Calculated properties

r²SCAN gives VPd12 [Im-3] a closest V–Pd contact distance of 2.62 Å.
r²SCAN+rVV10 predicts that monoclinic K2 Pa1 Te4 Tl1 [No. 10] has a closest Pa–Te contact distance of 2.93 Å, a closest Tl–Te contact distance of 3.33 Å and a closest K–Te contact distance of 3.39 Å.
r²SCAN gives Rb3RuH7 [Fmm2] a closest Ru–H contact distance of 1.64 Å and a closest Rb–H contact distance of 2.71 Å.
r²SCAN predicts that tetragonal Cu4 Y1 Zr1 [No. 123] has a first-neighbor distance r(Cu–Cu) of 2.65 Å, a closest Zr–Cu contact distance of 2.66 Å and a closest Y–Cu contact distance of 2.86 Å.
r²SCAN predicts that monoclinic Ag2 Cl2 F4 Pt1 [No. 12] has a closest Pt–F contact distance of 1.96 Å, a closest Pt–Cl contact distance of 2.31 Å and a closest Ag–F contact distance of 2.52 Å.
r²SCAN predicts that Sc2Ti4Ga3N3 [C2/c] has a closest Ti–N contact distance of 2.06 Å, a closest Sc–N contact distance of 2.23 Å and a first-neighbor distance r(Ga–Ga) of 2.73 Å.
r²SCAN+rVV10 predicts that K2Cr2UTe6 [C2/m] has a closest Cr–Te contact distance of 2.78 Å, a closest U–Te contact distance of 3.04 Å and a closest K–Te contact distance of 3.45 Å.
r²SCAN predicts that tetragonal Co2 La1 Si2 Sr1 [No. 99] has a closest Co–Si contact distance of 2.25 Å, a closest La–Si contact distance of 3.07 Å and a closest Sr–Si contact distance of 3.17 Å.